formula & symmetry & system & method & E_surf [J m⁻²] \\
\hline
NdTh2N3 & Fddd & (010) surface & DFT (r2SCAN) & 1.06 \\
Nb7S8 & P3m1 & (10-10) surface & DFT (r2SCAN) & 1.10 \\
ThRu2Ge2 & I4/mmm & (105) surface & DFT (r2SCAN) & 1.52 \\
AgTe2 & Pa-3 & (201) surface & r2SCAN+rVV10 & 0.48 \\
PrRhBr & P-3m1 & (0001) surface & r2SCAN+rVV10 & 0.11 \\
Sr3Cu4Ge4 & Immm & (121) surface & DFT (r2SCAN) & 0.78 \\
Pd4Cu3Si & I4/mmm & (001) surface & DFT (r2SCAN) & 1.72 \\
alpha-WB & I41/amd & (110) surface & DFT (r2SCAN) & 2.49 \\